Formula & Case & Theory & Remark & C_Q(¹¹⁵In) [MHz] \\
\hline
a-InGaZnO4 (low density, 5.53 g/cc) & In atom (bonded to 5 O and 1 H; to 5 O without the defect; 2.06 Å from the defect) at interstitial H (charge -1; as H on metal; nearest metals In at 1.8 Å, In at 2.1 Å, Zn at 2.9 Å, In at 3.4 Å and In at 3.5 Å) & HSE06 on r²SCAN geometries & such values missed their lab check, which had only other elements; a learned potential made the glass; usually not the lowest form at this charge & -171 \\